DFT results

rutile SnO2 (space group P42/mnm), Ru on Sn's site, charge 0, spin 1, about D2h symmetry, nucleus: Sn with 6 O at 2.05 to 2.10 Å, 3.7 Å from the atom with the most spin, mean of 4 alike by DFT-HSE06 (remark: the isotropic part lacks core polarization) -> smallest-magnitude principal value of the ¹¹⁹Sn hyperfine tensor -19.2 MHz, principal ¹¹⁹Sn hyperfine coupling constant of intermediate magnitude -19.5 MHz, largest-magnitude principal value of the ¹¹⁹Sn hyperfine tensor -25.8 MHz